1. HfZrO$_4$ [No. 4], Pt atom occupying a Zr lattice site (Pt$_{Zr}$), chemically ordered alloy: r2SCAN with HSE06 band edges zero phonon line (electron capture at charge 0) 2.88 eV, relaxation energy (electron capture at charge 0) 1.63 eV, mean phonon energy (electron capture at charge 0) 54 meV, lower bound on the Huang Rhys factor (electron capture at charge 0) 30.1, classical barrier to nonradiative capture (electron capture at charge 0) 0.24 eV, emission width at 300 K (electron capture at charge 0) 0.79 eV